Simulation summary

Calculations on a surface Si atom (bonded to 3 Si, and to Mo of the adsorbate; 1.2 Å below the adsorbate-free surface's top heavy atom) beside reacted MoO2Cl2 (split into ClMoO2 (on Si) and Cl (on Si)) on clean Si(111)-(2×2) adatom–rest-atom surface (adsorption density 0.65 nm⁻²) with PBEsol ΔSCF on r2SCAN+rVV10 geometries (remark: its lab check passed, but had no case like this; the real surface's full reconstruction is left out; other products may be lower; less sure, as electrons probably drifted into a level that the hole pulls down) yield a binding energy Eb of the silicon 2p3/2 level with respect to the vacuum level of the surface without adsorbates (calibrated to one measured line) of 104.10 eV and a ΔBE(Si 2p3/2) vs. the substrate peak of -0.13 eV.